Computed values

formula & space group & system & method & surface energy per unit area [J/m^2] \\
\hline
NaCl-type scandium monoxide(100) surface & - & - & r2SCAN+rVV10 & 1.31 \\
rubidium tetracyanoplatinate (Rb2Pt(CN)4) & Imma, No. 74 & (110) surface plane & r2SCAN+rVV10 & 0.32 \\
ZrZnAl2 & P4/mmm & (212) surface & r2SCAN meta-GGA & 1.82 \\
Ni2AlO2(BO3) & Pbam & (101) surface & r2SCAN+U & 1.49 \\
ditungsten boride (W2B) & I4/mcm, No. 140 & (101) surface plane & DFT (PBEsol) & 3.67 \\
Zr3Ge2(310) surface & P4/mbm, No. 127 & - & r2SCAN+rVV10 & 2.17 \\
CaNi2Zn3(10-10) surface & P6/mmm, No. 191 & non-spin-polarized & r2SCAN meta-GGA & 1.29 \\
TiNbGa(10-12) surface & P63/mmc, No. 194 & - & r2SCAN meta-GGA & 2.27 \\